Ni₂ZrSn [Fm-3m] by r2SCAN => volume-normalised absorption cross-section of a small spherical particle in water over 400–700 nm 10 μm²/μm³, volume-normalised absorption cross-section of a small spherical particle in water over 700–1350 nm 6.5 μm²/μm³
SrAg₂GaS₄ [I-42m] by r2SCAN => volume-normalised absorption cross-section of a small spherical particle in water over 400–700 nm 5.6 μm²/μm³, volume-normalised absorption cross-section of a small spherical particle in water over 700–1350 nm 9.1 μm²/μm³
ZrPt₅As [P4/mmm] by r2SCAN => volume-normalised absorption cross-section of a small spherical particle in water over 400–700 nm 9.1 μm²/μm³, volume-normalised absorption cross-section of a small spherical particle in water over 700–1350 nm 3.6 μm²/μm³
Cu₂TaF₈ [P-3m1] by r2SCAN+U => volume-normalised absorption cross-section of a small spherical particle in water over 400–700 nm 1.0 μm²/μm³, volume-normalised absorption cross-section of a small spherical particle in water over 700–1350 nm 5.2 μm²/μm³
Au₆Zn₁₂Sn [R-3m] by r2SCAN => volume-normalised absorption cross-section of a small spherical particle in water over 400–700 nm 8.9 μm²/μm³, volume-normalised absorption cross-section of a small spherical particle in water over 700–1350 nm 2.2 μm²/μm³
YIr₄Ga₆ [P-6m2] by r2SCAN => volume-normalised absorption cross-section of a small spherical particle in water over 400–700 nm 16 μm²/μm³, volume-normalised absorption cross-section of a small spherical particle in water over 700–1350 nm 5.0 μm²/μm³
Y₂AgIn₃ [P3m1] by r2SCAN => volume-normalised absorption cross-section of a small spherical particle in water over 400–700 nm 13 μm²/μm³, volume-normalised absorption cross-section of a small spherical particle in water over 700–1350 nm 3.4 μm²/μm³
CaLa₂Pt₄Ge₃ [P-4m2] by r2SCAN => volume-normalised absorption cross-section of a small spherical particle in water over 400–700 nm 17 μm²/μm³, volume-normalised absorption cross-section of a small spherical particle in water over 700–1350 nm 8.6 μm²/μm³